MgAu$_2$SiS$_3$Se (Cm); SG4; theoretical band gap 0.9 eV
Pd$_3$Fe (R$\bar{3}$m); HSE06; theoretical band gap 0.0 eV [experiment: Pd3Fe (Pm-3m): band gap 0 eV (a metal, no gap)]